Simulation summary

linear response in r2SCAN gives MgTi4N5 (space group C2/m) (spin-orbit: if heavy) an electron-phonon coupling λ of 0.73.
linear response in r2SCAN gives Hf4ON (space group P21/c, No. 14) an electron-phonon coupling λ of 0.41.
linear response in r2SCAN predicts that Ti8C3N4 (space group R-3m, No. 166) (spin-orbit: if heavy) has an electron-phonon coupling λ of 0.29.
linear response in r2SCAN gives yttrium zirconium boride (YZrB4) (space group P6/mmm, No. 191) an electron-phonon coupling λ of 0.28.
linear response in PBEsol gives La4Mg (space group I4/m) an electron-phonon coupling λ of 1.30.
linear response in PBEsol predicts that As3Se2 (space group R-3m, No. 166) has an electron-phonon coupling λ of 0.60.
linear response in PBEsol gives vanadium carbide (V5C2) (space group P-1, No. 2) an electron-phonon coupling λ of 0.37.
linear response in r2SCAN predicts that the Zr-Cu compound Zr2Cu (space group I4/mmm, No. 139) has an electron-phonon coupling λ of 0.49.
linear response in r2SCAN gives CaHfPt2 (space group Fm-3m) an electron-phonon coupling λ of 0.65.
linear response in PBEsol gives NaCl-type HoS an electron-phonon coupling λ of 0.61.
linear response in r2SCAN gives Ti4CuO2 (space group Cmcm) an electron-phonon coupling λ of 0.61.
linear response in r2SCAN predicts that Y8InSe4 (space group I4/m) has an electron-phonon coupling λ of 0.30.
linear response in r2SCAN gives nickel palladium silicide (NiPdSi2) (space group P21/m, No. 11) an electron-phonon coupling λ of 0.33.
linear response in r2SCAN gives Sc8C2N3 (space group C2/m, No. 12) an electron-phonon coupling λ of 0.16.
linear response in r2SCAN gives LiTi2S4 (space group C2/m) an electron-phonon coupling λ of 0.40.
linear response in r2SCAN predicts that Sc8As4Se3 (space group C2/m, No. 12) has an electron-phonon coupling λ of 0.28.